Compound & Space group & System & Method & Remark & Mean Fermi velocity [10⁵ m/s] \\
\hline
L12 FePd3 & Pm-3m & - & LDA & doubtful & 2.454 \\
orthorhombic PdIn & Cmcm, No. 63 & - & vdW-DF3-opt2 & doubtful & 9.085 \\
orthorhombic TaMoIrRh & Pmmm, No. 47 & - & rev-vdW-DF2 & doubtful & 5.517 \\
orthorhombic PdNiAuIn & Pmmm, No. 47 & - & rev-vdW-DF2 & doubtful & 4.215 \\
PtCu3 & Pm-3m & -3% uniaxial strain along [110] & PBEsol & doubtful & 5.201 \\
orthorhombic PbZnTe$_2$ & Amm2, No. 38 & - & HSE06 & doubtful & 5.984 \\
rhombohedral BaZrN$_2$ & R$\bar{3}$m, No. 166 & (10$\bar{1}$0) in-plane biaxial strain of -1.6% & LDA & - & 3.018 \\
TiWB2 & Amm2 & - & r2SCAN & doubtful & 4.791 \\
rhombohedral HfWCSi & R3m, No. 160 & 5 GPa & r2SCAN & - & 3.690 \\
TaRh & P4/nmm & - & r2SCAN & doubtful & 3.945 \\
rhombohedral BaPdCuGa & R3m, No. 160 & - & PBEsol & doubtful & 4.731 \\
cubic Re$_3$Si & Fm$\bar{3}$m, No. 225 & in the Ti$_3$Si lattice & revTPSS & doubtful & 3.515 \\
cubic YAgCuSn & F$\bar{4}$3m, No. 216 & in the YAgCuPb lattice & HSE06 & doubtful & 9.819 \\
tetragonal Sc$_2$OsPd & P4/mmm, No. 123 & in the Sc$_2$OsNi lattice & HSE06 & doubtful & 6.145 \\
tetragonal WCoNi$_2$ & I4/mmm, No. 139 & - & r2SCAN & - & 2.741 \\
cubic ZnIn$_2$ & Fm$\bar{3}$m, No. 225 & - & HSE06 & doubtful & 14.96 \\